DFT results

hexagonal Al₃Cu₂La in P6/mmm was studied in WC, where its density of states N(E) averaged over approximately EF ± 0.2 eV equals 0.313 states/eV per atom.

tetragonal CuBa₂O₂F₂ in I4/mmm (under +1.8% shear between [110] and [001]) was studied in DFT-HSE06, where its density of states N(E) averaged over approximately EF ± 0.2 eV equals 0.085 states/eV per atom, its strain energy Es equals 0.420 meV/atom and its shear stress σs equals 0.466 GPa.

rutile IrO₂ was studied in optB88-vdW, where its density of states N(E) averaged over approximately EF ± 0.2 eV equals 0.505 states/eV per atom.

hexagonal PdNbGe in P-62m was studied in DFT-PBEsol, where its density of states N(E) averaged over approximately EF ± 0.2 eV equals 0.836 states/eV per atom, its Hill shear modulus equals 86.67 GPa, its polycrystalline Young's modulus (Hill) equals 226.9 GPa, its single-crystal elastic constant C11 equals 307.1 GPa, its single-crystal elastic constant C12 equals 137.1 GPa and its single-crystal elastic constant C13 equals 158.8 GPa.

tetragonal AgLaCdCa in P4mm was studied in r2SCAN+SOC, where its density of states N(E) averaged over approximately EF ± 0.2 eV equals 0.759 states/eV per atom and its mean magnitude of the group velocity on the Fermi surface equals 3.704 10⁵ m/s.

Within DFT (LDA), cubic CuWTa₂ in Fm-3m is found to have a density of states N(E) averaged over approximately EF ± 0.2 eV of 0.849 states/eV per atom and a mean magnitude of the group velocity on the Fermi surface of 3.515 10⁵ m/s.

Within DFT-r2SCAN, GaTa₂C MAX phase ((0001)-plane biaxial strain: -1.2%) is found to have a density of states N(E) averaged over approximately EF ± 0.2 eV of 0.342 states/eV per atom, a strain energy Es of 4.033 meV/atom and a direction-averaged in-plane stress σip (positive for tension) of -3.975 GPa.

Within rSCAN, tetragonal AlSc₄Mg₃ in P4/mmm is found to have a density of states N(E) averaged over approximately EF ± 0.2 eV of 0.871 states/eV per atom.

Within DFT-PBEsol, orthorhombic AgRu₂W in Ama2 is found to have a density of states N(E) averaged over approximately EF ± 0.2 eV of 0.778 states/eV per atom, a Hill shear modulus of 123.1 GPa, a polycrystalline Young's modulus (Hill) of 321.5 GPa, a Hill-averaged Poisson ratio of 0.306, a longitudinal sound speed in the polycrystalline material of 5.577 km/s and a polycrystalline transverse sound velocity of 2.947 km/s.

orthorhombic Pb₃Rh₅ in Cmmm was studied in DFT-PBEsol, where its density of states N(E) averaged over approximately EF ± 0.2 eV equals 0.608 states/eV per atom.

Within DFT-PBEsol, tetragonal AuRh₅ in P4/mmm is found to have a density of states N(E) averaged over approximately EF ± 0.2 eV of 1.382 states/eV per atom.

Within HSE12s, tetragonal Ta₂ZrTiGe₂ in I4mm is found to have a density of states N(E) averaged over approximately EF ± 0.2 eV of 0.379 states/eV per atom.

CuSnAsSb in R3m was studied in DFT-r2SCAN, where its density of states N(E) averaged over approximately EF ± 0.2 eV equals 0.451 states/eV per atom and its mean magnitude of the group velocity on the Fermi surface equals 5.410 10⁵ m/s.

tetragonal CoYSi in P4/nmm was studied in mBEEF, where its density of states N(E) averaged over approximately EF ± 0.2 eV equals 0.411 states/eV per atom and its maximum site-projected spin moment equals 0.017 Bohr magnetons.

monoclinic In₃ZnSr₂ in Cm (cell parameters taken from Sr₂MgIn₃) was studied in DFT-r2SCAN, where its density of states N(E) averaged over approximately EF ± 0.2 eV equals 0.343 states/eV per atom, its orientationally averaged unscreened plasma frequency equals 3.146 eV and its orientation-averaged ρλ product equals 30.15 10⁻¹⁶ Ω m².

Within DFT-HSE06, tetragonal Nb₄Ta₃ in I4/mmm ((110)-plane biaxial strain: +1.5%) is found to have a density of states N(E) averaged over approximately EF ± 0.2 eV of 1.169 states/eV per atom, a strain energy Es of 3.341 meV/atom and a direction-averaged in-plane stress σip (positive for tension) of 2.145 GPa.

Within DFT-r2SCAN, trigonal V₂SiMoC₄ in P3m1 is found to have a density of states N(E) averaged over approximately EF ± 0.2 eV of 0.499 states/eV per atom.

tetragonal Ga₂ZnMgSr in I-4m2 ((110)-plane biaxial strain: +1.5%) was studied in HISS, where its density of states N(E) averaged over approximately EF ± 0.2 eV equals 0.400 states/eV per atom, its strain energy Es equals 3.362 meV/atom and its direction-averaged in-plane stress σip (positive for tension) equals 1.425 GPa.

rhombohedral W₂NbC₂ in R-3m was studied in DFT-r2SCAN, where its density of states N(E) averaged over approximately EF ± 0.2 eV equals 0.397 states/eV per atom.

Within PBEsol+SOC, tetragonal AgPtTi in I4mm is found to have a density of states N(E) averaged over approximately EF ± 0.2 eV of 0.524 states/eV per atom.

cubic SnIrMgLi in F-43m was studied in DFT-r2SCAN, where its density of states N(E) averaged over approximately EF ± 0.2 eV equals 0.396 states/eV per atom, its mean magnitude of the group velocity on the Fermi surface equals 8.007 10⁵ m/s, its orientationally averaged unscreened plasma frequency equals 6.656 eV and its orientation-averaged ρλ product equals 9.576 10⁻¹⁶ Ω m².

Ta2CO in P3m1 (on the lattice of Ta2CN) was studied in DFT (LDA), where its density of states N(E) averaged over approximately EF ± 0.2 eV equals 0.177 states/eV per atom and its mean magnitude of the group velocity on the Fermi surface equals 3.534 10⁵ m/s.

Within rev-vdW-DF2, CaPtAu2 in P4/mmm is found to have a density of states N(E) averaged over approximately EF ± 0.2 eV of 0.170 states/eV per atom and a mean magnitude of the group velocity on the Fermi surface of 8.375 10⁵ m/s.

Hf6NiGe2 in P-62m (+1% uniaxial strain along [0001], other dimensions held) was studied in DFT-PBEsol, where its density of states N(E) averaged over approximately EF ± 0.2 eV equals 0.932 states/eV per atom, its strain energy Es equals 1.082 meV/atom and its uniaxial normal stress (compression negative) equals 1.731 GPa.